First-principles data

tetragonal YLuBi in P4/nmm, tetragonal / LDA / calculated energy band gap: 0.0 eV
monoclinic Ga₂ScAl₃N₄P₂ in Cm, monoclinic, +2% isotropic strain within the (001) plane / CAM-B3LYP / calculated energy band gap: 3.8 eV
LiMgLa2Ru2Si4 in C222, +3% biaxial strain in the (001) plane / HSE06 / calculated energy band gap: 0.0 eV
trigonal NbMoAlC in P-3m1, trigonal / HSE06 / calculated energy band gap: 0.0 eV